{"formula": "AgCaPdY", "sg": "F-43m", "xc": "LDA", "density of states within about 0.2 eV of the Fermi level [states/eV per atom]": 0.596, "mean Fermi velocity [10⁵ m/s]": 6.507}
{"formula": "Ag2AlCo3", "sg": "C2/m", "xc": "BEEF-vdW", "density of states within about 0.2 eV of the Fermi level [states/eV per atom]": 0.847, "spin polarisation near the Fermi level [%]": -59.54, "largest spin moment on one atom [μB]": 1.805}
{"formula": "CGe3", "sg": "P-3m1", "xc": "TM", "density of states within about 0.2 eV of the Fermi level [states/eV per atom]": 0.201}
{"formula": "LaS4Sc3", "sg": "Pm-3m", "case": "+0.75% equibiaxial strain in (001)", "xc": "MS2", "density of states within about 0.2 eV of the Fermi level [states/eV per atom]": 0.577}
{"formula": "AuLi2Zn", "sg": "F-43m", "xc": "HSEsol", "density of states within about 0.2 eV of the Fermi level [states/eV per atom]": 0.284, "mean Fermi velocity [10⁵ m/s]": 10.78}
{"formula": "AgVZn2", "sg": "P4/mmm", "xc": "rMS-RPBEl", "density of states within about 0.2 eV of the Fermi level [states/eV per atom]": 0.531, "mean Fermi velocity [10⁵ m/s]": 4.313}
{"formula": "CuAl7", "sg": "Fm-3m", "case": "on the lattice of AgAl7", "xc": "r²SCAN", "remark": "doubtful", "density of states within about 0.2 eV of the Fermi level [states/eV per atom]": 0.300}
{"formula": "AlAu2Zn", "sg": "P63/mmc", "xc": "PBEsol", "density of states within about 0.2 eV of the Fermi level [states/eV per atom]": 0.205}
{"formula": "Mo3V5", "sg": "Cmmm", "xc": "AM05", "density of states within about 0.2 eV of the Fermi level [states/eV per atom]": 1.061}
{"formula": "Ga2Rh3Sr", "sg": "P6/mmm", "xc": "r²SCAN", "remark": "doubtful", "density of states within about 0.2 eV of the Fermi level [states/eV per atom]": 0.514}
{"formula": "CLaMo2Si2", "sg": "P4/mmm", "case": "+2.4% [110] uniaxial strain", "xc": "r²SCAN", "density of states within about 0.2 eV of the Fermi level [states/eV per atom]": 0.428, "energy relative to the unstrained cell [meV/atom]": 7.269, "uniaxial stress, positive in tension [GPa]": 5.855}
{"formula": "NbGa3", "sg": "I4/mmm", "case": "-0.8% uniaxial strain along [001]", "xc": "LDA", "density of states within about 0.2 eV of the Fermi level [states/eV per atom]": 0.162, "mean Fermi velocity [10⁵ m/s]": 3.415}